Computed values

NaSb3O4I2 (space group P1)
functional: G0W0 from r²SCAN (with r²SCAN's spin-orbit coupling added)
calculated min. direct gap (G0W0, incl. SOC): 3.81 eV
calculated energy of the minimum direct gap above Eg in G₀W₀ with SO coupling: 0.19 eV

Na2ZnBeF6 (space group Fm-3m)
functional: r²SCAN+U
density: 3.73 g/cc

In2(CH3)4(B12H12) (space group C2/m)
functional: r²SCAN+rVV10
density: 1.94 g/cc
atomization energy per atom: 4.15 eV atom⁻¹

rutile FeF2 (space group P4_2/mnm)
functional: derived from harmonic phonons (r²SCAN+U, with PBEsol+U's Born charges)
harmonic volumetric phonon heat capacity ρc_v at 298 K calculated with r²SCAN+U: 2.92 MJ/(m³·K)

MnIrGa (space group I-4m2)
functional: DFT-r2SCAN
solar absorption efficiency of a flat surface: 43 %
localized surface plasmon resonance quality factor −ε1/ε2 at 633 nm: 0.00
optical reflectance for 633 nm light: 57 %
daylight transmittance at a film thickness of 10 nm: 14 %
reflectivity difference ΔR between polarisations at λ = 633 nm: 9 points
Ep,mid/Ep,max of the three principal plasma energies: 1

BiBr (space group C2/m)
functional: r²SCAN+rVV10
hole effective mass in the heaviest direction: 1.01 m₀
separation ΔE between the top valence band and the next lower band at the hole band edge: 0.25 eV
minimum interband spacing to the next-higher band over near-edge electron states: 0.24 eV
smallest separation ΔE_min to the next band for near-edge hole states: 0.16 eV
heavier-carrier mean m*: 0.59 m₀

AcBiO2Se (space group Cm), no spin
functional: DFT-r2SCAN
calculated direct gap Eg^dir: 2.25 eV

YNi2 (space group I4/mmm)
functional: DFT-r2SCAN
ΔEf: -0.31 eV atom⁻¹

Ti2TaMo4 (space group R-3m)
functional: DFT-r2SCAN
total magnetic moment per atom: 0.00 μB per atom

MgNbC2O5 (space group P-1)
functional: r²SCAN+rVV10
total (electronic + ionic) dielectric constant: 12.8

ScHfSb (space group P4/nmm)
functional: DFT-PBEsol
logarithmic average phonon frequency ω_log: 12.5 meV
λL (clean limit): 66 nm
ξ0 (clean limit): 1644 nm
λep⟨(ħω)²⟩: 102 meV²

TaCCl (space group Pmmn)
functional: r²SCAN+D4
total magnetic moment per atom: 0.00 μB per atom

NiSbS (space group P2_13)
functional: DFT-r2SCAN
density: 6.76 g/cc
energy above the convex hull of competing phases: -13 meV per atom
atomization energy per atom: 3.73 eV atom⁻¹
N(EF): 0.40 per eV per atom
experiment: density 6.65 g/cm³ (ullmannite)

Na2LiVS4 (space group I-42m)
functional: DFT-r2SCAN
ΔEf: -1.22 eV atom⁻¹

AcHO (space group F-43m)
functional: r²SCAN+D4
total magnetic moment per atom: 0.00 μB per atom

BiBr3 (space group Cmcm)
functional: r²SCAN+D4
calculated band gap: 1.77 eV